r2SCAN gives Mn3FeAu2C2 in Pm a computed bandgap energy of 0.00 eV.
GFN1-xTB (tight binding) gives rhombohedral ZrSi3C4 in R3m, rhombohedral a computed bandgap energy of 1.02 eV.
LDA gives wurtzite GaN (under biaxial strain of +3% in the (11-20) plane, other dimensions fixed) a computed bandgap energy of 1.42 eV. Measurements on unstrained GaN (P63mc) find a band gap of 3.5 eV (bulk).
LDA gives rhombohedral MoTa2VC3 in R3m, rhombohedral a computed bandgap energy of 0.00 eV.
LDA+SOC predicts that cubic NiCuTe in F-43m, cubic (under an applied pressure of 10 GPa) has a computed bandgap energy of 0.00 eV.
HSE06 predicts that tetragonal AgLiHgSiS4 in I-4, tetragonal has a computed bandgap energy of 2.17 eV.
HSE06 gives rhombohedral Pb5S2Se3 in R3m, rhombohedral a computed bandgap energy of 1.41 eV.
B3LYP predicts that rhombohedral ZnCd3STe3 in R3m, rhombohedral has a computed bandgap energy of 1.43 eV.